| compound | symmetry | experiment | method | remark | static permittivity |
|---|---|---|---|---|---|
| ZnCd2S3 | Cmc21, no. 36 | - | PBEsol | - | 9 |
| ordered Sn0.75Ge0.25O2 | C222, no. 21 | - | PBEsol | - | 11 |
| ordered AlAs0.5P0.5 | P-4m2, no. 115 | - | PBEsol | doubtful | 11 |
| SnSi2GeO8 | P2, no. 3 | - | PBEsol | - | 14 |
| RbGeCl3 | P21/m, no. 11 | - | PBEsol | - | 7 |
| ordered Al0.75Ga0.25P | P-43m, no. 215 | - | PBE | - | 11 |
| ordered In0.4Al0.6As | Imm2, no. 44 | - | PBEsol | doubtful | 14 |
| Ge4SnSiN8 | Pm, no. 6 | - | PBEsol | - | 12 |
| wurtzite AlP | P63mc | AlP (zincblende, F-43m): static permittivity = 9.8 | PBE | - | 11 |
| ordered ZnSe0.25S0.75 | P-43m, no. 215 | - | PBE | - | 10 |
| In2ScAlO6 | R3, no. 146 | - | PBEsol | - | 15 |
| Sc2InAl3N6 | P3m1, no. 156 | - | PBE | - | 12 |
| InGa3Al2P6 | C2, no. 5 | - | PBEsol | - | 12 |
| Sc4AlInN6 | C2/m, no. 12 | - | PBE | doubtful | 51 |
| GaF3 | Pm-3m, no. 221 | - | PBEsol | - | 7 |
| ordered ZnTe0.75Se0.25 | P-43m, no. 215 | - | PBEsol | doubtful | 12 |